Calculated properties

Na$_{2}$ZnSiTe$_{4}$ in No. 82 | HSE06 | cell volume per atom 33.2 Å^3/atom
ordered Cd$_{0.8}$Zn$_{0.2}$S$_{0.8}$Te$_{0.2}$ in No. 44 | HSE06 | theoretical energy band gap 1.27 eV
B$_{2}$NP in No. 115, uniaxially strained by +2% along [001] | PBEsol | theoretical direct band gap 0.365 eV
AuSn$_{2}$ in No. 166 | PBEsol | ρ(300 K) 15.7 uOhm cm; vs expt.: AuSn2 (Pbca): resistivity = 33.3 μΩ cm (298 K)